{"formula": "rocksalt HfC", "sg": "Fm-3m", "expt.": "bulk modulus 241 GPa (298 K)", "xc": "PBE", "bulk modulus B0 [GPa]": 235}
{"formula": "Mg9Zn2CdO12", "sg": "C2/m", "xc": "MACE-MPA-0 (machine-learned potential)", "bulk modulus B0 [GPa]": 149}
{"formula": "Ti3C2F", "sg": "P-4m2", "xc": "r2SCAN", "bulk modulus B0 [GPa]": 167}
{"formula": "Sb4SeS2Te3", "sg": "Cm", "xc": "SevenNet-l3i5 (machine-learned potential)", "bulk modulus B0 [GPa]": 11}
{"formula": "Ta3Nb4W", "sg": "Pmmm", "xc": "PET-OMat-S (machine-learned potential)", "bulk modulus B0 [GPa]": 186}
{"formula": "MgCdZn2O4", "sg": "Pm", "xc": "LDA", "bulk modulus B0 [GPa]": 135}
{"formula": "HfNbVTiO8", "sg": "Pmmm", "xc": "MACE-MPA-0 (machine-learned potential)", "bulk modulus B0 [GPa]": 192}
{"formula": "NbSiC2", "sg": "R3m", "xc": "PET-OMAD-S (machine-learned potential)", "bulk modulus B0 [GPa]": 196}
{"formula": "NaLiSn4As4", "sg": "P2/m", "xc": "PET-MAD-S 1.6 (machine-learned potential)", "bulk modulus B0 [GPa]": 37}
{"formula": "Ge3SnSi2N8", "sg": "C2", "xc": "MACE-MPA-0 (machine-learned potential)", "bulk modulus B0 [GPa]": 185}
{"formula": "Zr8C3N5", "sg": "Cmm2", "xc": "PET-OMAD-S (machine-learned potential)", "bulk modulus B0 [GPa]": 232}
{"formula": "Sr4PtAu3As4", "sg": "P63/mmc", "xc": "MACE-MPA-0 (machine-learned potential)", "bulk modulus B0 [GPa]": 60}
{"formula": "GeC7", "sg": "P-43m", "xc": "SevenNet-0 (machine-learned potential)", "bulk modulus B0 [GPa]": 248}
{"formula": "K8SeS3", "sg": "Pm-3m", "xc": "PBE", "bulk modulus B0 [GPa]": 18}
{"formula": "PbAs2O6", "sg": "P-31m", "xc": "PBE", "bulk modulus B0 [GPa]": 112}
{"formula": "GaAl3B2As6", "sg": "Cm", "xc": "PET-OMat-S (machine-learned potential)", "bulk modulus B0 [GPa]": 79}
{"formula": "ScTaO4", "sg": "Pc", "xc": "MACE-MPA-0+D3(BJ) (machine-learned potential)", "bulk modulus B0 [GPa]": 155}
{"formula": "FeCoNiPt", "sg": "Imm2", "xc": "PET-OMat-S (machine-learned potential)", "bulk modulus B0 [GPa]": 173}
{"formula": "Fe6AlInC2", "sg": "Fm-3m", "xc": "SevenNet-l3i5 (machine-learned potential)", "bulk modulus B0 [GPa]": 237}
{"formula": "W3Mo2Si10", "sg": "Fmmm", "xc": "MACE-MPA-0 (machine-learned potential)", "bulk modulus B0 [GPa]": 283}
{"formula": "Sn2SiGe3", "sg": "Imm2", "xc": "PET-OMAD-S (machine-learned potential)", "bulk modulus B0 [GPa]": 56}
{"formula": "Ti4Nb2C3N3", "sg": "Pm", "xc": "PET-OMAD-S (machine-learned potential)", "bulk modulus B0 [GPa]": 261}
{"formula": "Y2ScAlN4", "sg": "P2/m", "xc": "PET-OMat-S+D3(BJ) (machine-learned potential)", "bulk modulus B0 [GPa]": 183}
{"formula": "Zr6CoAlGa", "sg": "P-6", "xc": "MACE-MPA-0 (machine-learned potential)", "bulk modulus B0 [GPa]": 108}